1. 4H-SiC, Al interstitial, 4H polytype, charge +1, no free-carrier scattering, 1e20 defects/cm³, averaged over directions: r2SCAN + T-matrix and Boltzmann transport (remark: this method missed its lab check on dopants that give free carriers; the defect's scattering is probably a little low) lattice thermal conductivity κ_L at 200 K 368 W/mK, lattice thermal conductivity κ_L at 400 K 146 W/mK, lattice thermal conductivity κ_L at 600 K 97.8 W/mK